Calculated properties

When an O atom (bonded to 2 In and 2 Zn; 2.78 Å from the defect) at an O vacancy (charge +2; the missing O was bonded to 1 In, 1 Ga and 2 Zn; nearest metals In at 2.4 Å, Zn at 2.4 Å, Ga at 2.6 Å, Zn at 3.0 Å and Zn at 3.2 Å) in melt-quenched amorphous InGaZnO₄ (quench rate 270 K/ps) is calculated with HSE06 on r2SCAN geometries (remark: such values missed their lab check; a learned potential made the glass), the C_Q (e²qQ/h) of ¹⁷O is 2.64 MHz.
We ran HSE06 on r2SCAN geometries on an O atom (bonded to 3 Ga; 2.72 Å from the defect) at an O vacancy holding two H (charge 0; as two H on metals; the missing O was bonded to 1 In and 2 Ga; nearest metals Ga at 1.9 Å, Ga at 2.0 Å, In at 2.2 Å, In at 3.2 Å and Ga at 3.2 Å) in amorphous In-Ga-O with In:Ga = 1:1 (remark: such values missed their lab check; a learned potential made the glass) and found that its C_Q (e²qQ/h) of ¹⁷O is 4.53 MHz.
We ran LAK on r2SCAN geometries on an O atom (bonded to 2 In and 2 Zn; 3.11 Å from the defect) at an O vacancy (charge +2; the missing O was bonded to 1 In and 3 Zn; nearest metals Zn at 1.9 Å, In at 2.1 Å, Zn at 2.2 Å, Zn at 3.1 Å and Zn at 3.2 Å) in amorphous In-Zn-O with In:Zn = 1:1 (remark: such values missed their lab check; a learned potential made the glass) and found that its C_Q (e²qQ/h) of ¹⁷O is -3.08 MHz.
We ran HSE06 on r2SCAN geometries on an O atom (bonded to 1 In, 1 Ga and 1 Zn; 2.73 Å from the defect) at an O vacancy holding one H (charge -1; as H on metal; the missing O was bonded to 1 In, 1 Ga and 1 Zn; nearest metals Zn at 1.5 Å, Ga at 1.6 Å, In at 2.4 Å, Ga at 3.1 Å and Zn at 3.3 Å) in amorphous In-Ga-Zn oxide (In:Ga:Zn = 1:3:2) (remark: such values missed their lab check; a learned potential made the glass; the structure isn't a minimum in HSE06; metals trap two of the electrons, and in HSE06 such forms are almost never as stable as charge +1) and found that its C_Q (e²qQ/h) of ¹⁷O is 4.25 MHz.
We ran LAK on r2SCAN geometries on an O atom (bonded to 1 In and 3 Zn; 2.57 Å from the defect) at an O vacancy (charge 0; the missing O was bonded to 2 In and 2 Zn; nearest metals In at 1.4 Å, Zn at 2.2 Å, Zn at 2.6 Å, Zn at 2.6 Å and In at 2.7 Å) in amorphous InGaZnO_x (In/Ga/Zn molar ratio 5/1/6) (remark: such values missed their lab check; a learned potential made the glass) and found that its C_Q (e²qQ/h) of ¹⁷O is -1.47 MHz.
When an O atom (bonded to 3 In and 1 Zn; 2.76 Å from the defect) at an O vacancy holding one H (charge +1; as H on metal; the missing O was bonded to 3 In and 1 Zn; nearest metals Zn at 1.8 Å, In at 2.1 Å, In at 2.5 Å, In at 2.6 Å and Zn at 3.6 Å) in amorphous InGaZnO_x (In/Ga/Zn molar ratio 3/1/2) is calculated with r2SCAN meta-GGA (remark: such values missed their lab check; a learned potential made the glass; the sign means little, as η is near 1), the C_Q (e²qQ/h) of ¹⁷O is -1.80 MHz and the asymmetry parameter of the nuclear quadrupole interaction is 0.91.
When an O atom (bonded to 1 Ga and 3 Zn; 3.01 Å from the defect) at an O vacancy holding one H (charge +1; as H on metal; the missing O was bonded to 1 Ga and 3 Zn; nearest metals Zn at 1.7 Å, Zn at 1.8 Å, Zn at 2.6 Å, Ga at 3.2 Å and Ga at 3.2 Å) in amorphous Ga-Zn-O with Ga:Zn = 1:1 is calculated with HSE06 on r2SCAN geometries (remark: such values missed their lab check; a learned potential made the glass; includes a lasting rearrangement of the glass), the C_Q (e²qQ/h) of ¹⁷O is -2.26 MHz.
We ran r2SCAN meta-GGA on an O atom (bonded to 3 In and 1 Zn at 1.97 to 2.20 Å) in amorphous InGaZnO_x (In/Ga/Zn molar ratio 4/2/3) (defect-free, quenched sample 1) (remark: such values missed their lab check; a learned potential made the glass) and found that its C_Q (e²qQ/h) of ¹⁷O is -1.68 MHz and its asymmetry parameter of the nuclear quadrupole interaction is 0.42.
We ran LAK on r2SCAN geometries on an O atom (bonded to 3 In and 1 Ga; 3.56 Å from the defect) at interstitial H (charge -1; as a hydroxyl; nearest metals In at 2.7 Å, In at 2.7 Å, In at 2.7 Å, In at 2.8 Å and In at 2.9 Å) in amorphous In-Ga-O with In:Ga = 3:1 (remark: such values missed their lab check; a learned potential made the glass; it may ionize in a larger cell; metals trap two of the electrons, and in HSE06 such forms are almost never as stable as charge +1) and found that its C_Q (e²qQ/h) of ¹⁷O is 3.09 MHz.
When an O atom (bonded to 1 In, 1 Ga and 2 Zn; 2.52 Å from the defect) at an O vacancy holding two H (charge +2; as one H on metal and a hydroxyl; the missing O was bonded to 1 Ga and 3 Zn; nearest metals Ga at 1.7 Å, Zn at 2.0 Å, Zn at 2.1 Å, Zn at 2.4 Å and Ga at 3.3 Å) in amorphous In-Ga-Zn oxide (In:Ga:Zn = 1:3:6) is calculated with r2SCAN meta-GGA (remark: such values missed their lab check; a learned potential made the glass; includes a lasting rearrangement of the glass), the C_Q (e²qQ/h) of ¹⁷O is 3.85 MHz and the asymmetry parameter of the nuclear quadrupole interaction is 0.30.
We ran LAK on r2SCAN geometries on an O atom (bonded to 2 In and 2 Zn; 3.98 Å from the defect) at an O vacancy (charge +2; the missing O was bonded to 2 Ga and 1 Zn; nearest metals Zn at 2.1 Å, Ga at 2.3 Å, Ga at 2.8 Å, Zn at 3.1 Å and In at 3.1 Å) in amorphous In-Ga-Zn oxide (In:Ga:Zn = 2:1:2) (remark: such values missed their lab check; a learned potential made the glass) and found that its C_Q (e²qQ/h) of ¹⁷O is 1.86 MHz.
We ran HSE06 on r2SCAN geometries on an O atom (bonded to 3 In and 1 Ga at 2.05 to 2.42 Å) in amorphous InGaZnO_x (In/Ga/Zn molar ratio 4/1/1) (defect-free, quenched sample 3) (remark: such values missed their lab check; a learned potential made the glass) and found that its C_Q (e²qQ/h) of ¹⁷O is -2.85 MHz.
We ran HSE06 on r2SCAN geometries on an O atom (bonded to 1 In and 3 Zn; 3.31 Å from the defect) at an O vacancy holding two H (charge +2; as one H on metal and a hydroxyl; the missing O was bonded to 3 In and 1 Zn; nearest metals Zn at 2.1 Å, In at 2.1 Å, In at 2.2 Å, In at 2.7 Å and Zn at 2.8 Å) in amorphous In-Zn oxide (In:Zn = 1:3) (remark: such values missed their lab check; a learned potential made the glass) and found that its C_Q (e²qQ/h) of ¹⁷O is 1.34 MHz.
We ran LAK on r2SCAN geometries on an O atom (bonded to 4 In; 2.57 Å from the defect) at an O vacancy (charge +2; the missing O was bonded to 4 In; nearest metals In at 2.3 Å, In at 2.4 Å, In at 2.5 Å, In at 2.6 Å and In at 3.6 Å) in amorphous In-Ga-Zn oxide (In:Ga:Zn = 3:1:1) (remark: such values missed their lab check; a learned potential made the glass) and found that its C_Q (e²qQ/h) of ¹⁷O is -2.17 MHz.
We ran LAK on r2SCAN geometries on an O atom (bonded to 2 In and 1 Ga; 3.59 Å from the defect) at interstitial H (charge -1; as a hydroxyl; nearest metals Ga at 2.4 Å, Ga at 2.7 Å, In at 2.7 Å, Ga at 2.8 Å and Ga at 3.1 Å) in amorphous InGaZnO_x (In/Ga/Zn molar ratio 2/1/1) (remark: such values missed their lab check; a learned potential made the glass; the structure isn't a minimum in HSE06; it may ionize in a larger cell; metals trap two of the electrons, and in HSE06 such forms are almost never as stable as charge +1; the sign means little, as η is near 1) and found that its C_Q (e²qQ/h) of ¹⁷O is 3.00 MHz.
When an O atom (bonded to 2 In and 1 Ga; 2.44 Å from the defect) at an O vacancy (charge 0; the missing O was bonded to 2 In and 1 Ga; nearest metals In at 1.8 Å, In at 2.3 Å, Ga at 2.6 Å, Ga at 3.0 Å and Ga at 3.3 Å) in amorphous In-Ga-Zn oxide (In:Ga:Zn = 3:2:1) is calculated with r2SCAN meta-GGA (remark: such values missed their lab check; a learned potential made the glass; it may ionize in a larger cell), the C_Q (e²qQ/h) of ¹⁷O is 5.15 MHz and the asymmetry parameter of the nuclear quadrupole interaction is 0.48.
We ran LAK on r2SCAN geometries on an O atom (neighbours Ga at 1.86 Å (which has 4 O), In at 2.05 Å (5 O), In at 2.28 Å (6 O), In at 2.57 Å (6 O); 2.08 Å from the defect) at an O vacancy (charge +2; the missing O was bonded to 2 In and 1 Ga; nearest metals In at 2.0 Å, In at 2.2 Å, Ga at 2.3 Å, In at 3.6 Å and Zn at 3.8 Å) in amorphous InGaZnO_x (In/Ga/Zn molar ratio 10/1/1) (remark: such values missed their lab check; a learned potential made the glass; includes a lasting rearrangement of the glass) and found that its C_Q (e²qQ/h) of ¹⁷O is 4.27 MHz and its asymmetry parameter of the nuclear quadrupole interaction is 0.42.
When an O atom (bonded to 2 In and 1 Ga; 3.37 Å from the defect) at interstitial H (charge -1; as a hydroxyl; nearest metals Ga at 2.4 Å, In at 2.5 Å, Ga at 3.0 Å, In at 3.3 Å and Ga at 3.3 Å) in amorphous In-Ga-Zn oxide (In:Ga:Zn = 1:2:1) is calculated with LAK on r2SCAN geometries (remark: such values missed their lab check; a learned potential made the glass; metals trap two of the electrons, and in HSE06 such forms are almost never as stable as charge +1; includes a lasting rearrangement of the glass), the C_Q (e²qQ/h) of ¹⁷O is 5.03 MHz.